| Crystal | Case | Theory | Remark | Closest-approach distance at 1 eV [Å] | Closest-approach distance at 3 eV [Å] | Closest-approach distance at 10 eV [Å] | Closest-approach distance at 30 eV [Å] | Closest-approach distance at 100 eV [Å] | Closest-approach distance at 300 eV [Å] |
|---|---|---|---|---|---|---|---|---|---|
| isolated Be⁰–As⁰ atom pair | lowest state identified, atoms colliding head-on, vs. initial relative kinetic energy | scalar-relativistic Hartree-Fock | not checked against measurements | 1.714 | 1.572 | 1.301 | 1.007 | 0.712 | 0.507 |